| Formula | Space group | experimental value | Method | Remark | Result |
|---|---|---|---|---|---|
| La₂NiAuN | #123 | - | DFT (r2SCAN) | - | bare Drude plasma energy 4.51 eV; lowest unscreened intraband plasma energy over electric-field directions 4.29 eV; lowest plasmon energy 10.38 eV; plasmonic quality factor −ε1/ε2 at 633 nm 0.17; percentage of solar radiation absorbed by an opaque slab 44 %; luminous transmittance of a 10 nm thick film 33 % |
| Ta3Nb13 | Amm2 | - | DFT (r2SCAN) | - | ε1 at 633 nm -1.8; optical dielectric constant (imaginary part, 633 nm) 15 |
| thortveitite-type In₂Ge₂O₇ | #12 | - | DFT (r2SCAN) | - | band gap pressure coefficient 55.6 meV/GPa; calculated V(dE_g/dV) -8.15 eV; calculated dE_g^dir/d ln V -8.15 eV; bulk modulus (K) 147 GPa |
| VCoNi₂ | #38 | - | DFT (r2SCAN) | - | V 3d partial density of states at the Fermi level per eV per V atom 1.00; Co 3d partial density of states at the Fermi level per eV per Co atom 0.54; Ni 3d partial density of states at the Fermi level per eV per Ni atom 0.45 |
| Y2Pd3AuGa4 | P-4m2 | - | DFT (r2SCAN) | - | bandwidth of hyperbolic dispersion 0.00 eV; absorptive part ε2 of the interband dielectric function averaged from 800 to 2500 nm 37 |
| Ni₁₄RhZn | #38 | - | DFT (r2SCAN) | - | DOS at the Fermi level 1.13 per eV per atom |
| K₂Os₃O₅Cl₇ | #15 | - | DFT (r2SCAN) | - | EFG Vzz (K) 1.22 ×10²¹ V/m²; asymmetry parameter η of the K EFG tensor 0.64; modulus of the potassium nuclear quadrupole coupling e²Qq/h 1.78 MHz; highest zero-field quadrupole resonance frequency of the K nuclei 0.948 MHz |
| AgF | #11 | AgF (Fm-3m): smallest direct gap 4.63 eV (single crystal, direct transition at zone centre); AgF (rocksalt, Fm-3m): band gap 2.8 eV (indirect) | hybrid DFT (HSE06) | - | calculated minimum direct energy gap 2.31 eV; calculated band-gap energy (incl. SOC) 1.19 eV; calculated lowest direct energy gap with spin–orbit effects 2.22 eV |
| BaCa₄Au₂ | #11 | - | DFT (r2SCAN) | - | ΔEf -0.50 eV/atom |
| YZr₂Co₉ | #160 | - | DFT (r2SCAN) | - | ΔEf -0.11 eV/atom |
| C₁₄H₁₀F₂N₂O₂ | #14 | - | r²SCAN+rVV10 | - | ΔEf -0.27 eV/atom |
| CdNpO₄ | #65 | - | DFT (r2SCAN) | - | electron effective mass along c 1.6 m0; me* along a 6.2 m0; me* along b 9.7 m0 |
| CsRb2AgF4 | Cmcm | - | DFT (r2SCAN) | - | minimum silver–fluorine bond distance d_min 2.29 Å; minimum rubidium–fluorine bond distance d_min 2.72 Å; minimum cesium–fluorine bond distance d_min 3.07 Å |
| TmMnO₃ | #62 | - | r²SCAN+U | 4f levels left out | E above hull 30 meV atom⁻¹; density ρ 8.20 g cm⁻³; net non-4f magnetic moment 4 μB per formula unit |
| Ca₃GeSi₂O₉ | #2 | - | DFT (r2SCAN) | - | energy separation between the two highest valence bands 0.00 eV |
| MoTe₂O₇ | #14 | - | DFT (r2SCAN) | - | CBM effective mass 3.70 m0 |
| Ba₃Si₄ | #71 | - | DFT (r2SCAN) | - | λ at the reflectance dip 640 nm; reflectivity at the dip wavelength 31 % |
| Ag₂PbRhF₈ | #10 | - | DFT (r2SCAN) | - | calculated VBM–CBM gap 0.00 eV |
| LaScAl₄ | #166 | - | DFT (r2SCAN) | metallic, and in good metals electrons carry most of the heat | ratio of bulk modulus to shear modulus 1.47; longitudinal speed of sound 6.13 km s⁻¹; shear wave velocity 3.66 km s⁻¹; average acoustic velocity 4.05 km s⁻¹; ΘD 441 K; κph,min 1.0 W/(m K) |
| SrInIrO₆ | #163 | - | DFT (r2SCAN) | - | average Bader charge of Sr 1.70 e; average Bader charge of In 1.97 e; average Bader charge of Ir 2.44 e; average Bader charge of O -1.02 e |
| Ti2Au8Al | Immm | - | DFT (r2SCAN) | - | plasma energy ħω_p 3.51 eV; rms electron group velocity at EF 4.11 ×10⁵ m/s; product of resistivity and mean free path 17.6 ×10⁻¹⁶ Ω m²; minimum unscreened plasma frequency 2.20 eV; highest plasma frequency ωp in any direction 4.32 eV; ρ × λ (best axis) 11.8 ×10⁻¹⁶ Ω m² |
| K₃Y₃PaS₈ | #166 | - | r²SCAN+rVV10 | - | electron DOS effective mass 0.53 m0; NC (300 K) 9.6e+18 per cm³; energy difference from the first conduction band to the next with the same spin 0.14 eV; E_CBM(opposite spin) − E_CBM 0.09 eV; hole DOS mass mdh 11 m0; effective valence band density of states (300 K) 8.8e+20 per cm³ |
| ZrCo4Ni | F-43m | - | DFT (r2SCAN) | - | reflectivity (450 nm) 62 %; reflectivity (550 nm) 57 %; reflectivity (633 nm) 58 %; reflectivity (650 nm) 58 % |
| C₁₂H₁₀Cl₂HgN₂ | #2 | - | r²SCAN+rVV10 | - | electron DOS effective mass 3.8 m0; NC (300 K) 1.9e+20 per cm³; energy separation between the two lowest conduction bands 0.24 eV; effective mass of a hole (m*h) 3.3 m0; hole DOS mass mdh 7.2 m0; effective valence band density of states (300 K) 4.8e+20 per cm³ |